Formula & Space group & System & Functional & Remark & Result \\
\hline
OH-terminated α-cristobalite SiO2(101), 4.9 single SiOH/nm² & - & reaction O-Sn(NMe2)3* + H2O → O-Sn(NMe2)2(OH)* + HNMe2 (co-reactant's ligand exchange; following O-H* + Sn(NMe2)4 → O-Sn(NMe2)3* + HNMe2; the grafted Sn is bonded to one O of the surface), slab model with a 1.63 nm² lateral cell & transition-state theory on HSE06-D3(BJ)//r²SCAN+rVV10 & r2SCAN+rVV10 missed its lab check on barriers; a barrierless path may exist; a lower path may exist; the products lie above the transition state & log10 r (r in s⁻¹ per free site), from the gas phase at 1 Torr and 300 °C 4.7; log10 r (r in s⁻¹ per free site), from the gas phase at 1 Torr and 400 °C 4.2; log k (base 10, s⁻¹) referenced to the adsorbed state, T = 100 °C 8.4; log k (base 10, s⁻¹) referenced to the adsorbed state, T = 200 °C 9.1; log k (base 10, s⁻¹) referenced to the adsorbed state, T = 300 °C 9.5; log k (base 10, s⁻¹) referenced to the adsorbed state, T = 400 °C 9.9 \\
InGaZnO4 & P2/m & vacancy of O next to a vacancy of O, Ga and Zn ordered in rows, charge +2, on the O site with 1 Zn at 1.98 Å and 3 In at 2.15 to 2.17 Å, atom: In with 4 O at 2.16 to 2.30 Å, 2.0 Å from the defect & r²SCAN ΔSCF & such values missed their lab check, which had only other elements & In 3d BE shift referenced to the same crystallographic site in the pristine host 0.59 eV; In 3d core-level binding energy shift relative to the average over In sites in the perfect crystal 0.57 eV; In 3d initial-state CLS vs. the equivalent site in defect-free bulk 1.16 eV; screening contribution to the In 3d binding-energy shift with respect to the corresponding site in the pristine crystal -0.57 eV \\